Calculated properties

Ca5As3 (space group P63/mcm, hexagonal) / r2SCAN meta-GGA / energy of formation: -1.3 eV per atom
ScZrN (space group P-6m2, hexagonal) / r²SCAN+rVV10 / energy of formation: -1.4 eV per atom
TiNb2O (space group P21/m, monoclinic) / r²SCAN+rVV10 / energy of formation: -1.3 eV per atom
HfTiSi (space group P-62m, hexagonal) / r2SCAN meta-GGA / energy of formation: -0.8 eV per atom
NbW2GeSi5 (space group I4mm, tetragonal) / r2SCAN meta-GGA / energy of formation: -0.3 eV per atom
Bi2O3 (space group C2/m, monoclinic) / r²SCANh / energy of formation: -1.1 eV per atom [measured: Bi2O3 (monoclinic, P21/c): formation enthalpy -574 kJ/mol, or -1.19 eV/atom (298 K)]
Sc4Ir8Al3Si (space group Pm-3m, cubic) / r2SCAN meta-GGA / energy of formation: -1.0 eV per atom
AgZn2InSe4 (space group Pmn21, orthorhombic) / r2SCAN meta-GGA / energy of formation: -0.7 eV per atom
TeSe (space group P1, triclinic) / r2SCAN meta-GGA / energy of formation: 0.0 eV per atom
Gd2Mo4O15 (space group P-1, triclinic) / r2SCAN meta-GGA / energy of formation: -2.6 eV per atom
Sc2SeS2 (space group Immm) / r²SCAN+rVV10 / energy of formation: -2.1 eV per atom
HfIrBeGa (space group F-43m, cubic) / HSE06 hybrid DFT / energy of formation: -0.6 eV per atom
BiInO3 (space group R3c) / r2SCAN meta-GGA / energy of formation: -1.5 eV per atom
GePS (space group P2221, orthorhombic) / r2SCAN meta-GGA / energy of formation: -0.2 eV per atom
PtGeS (space group Pca21, orthorhombic) / HSE06 hybrid DFT / energy of formation: -0.7 eV per atom
Rb2BaPdV2O8 (space group P-1, triclinic) / r²SCAN+rVV10 / energy of formation: -2.4 eV per atom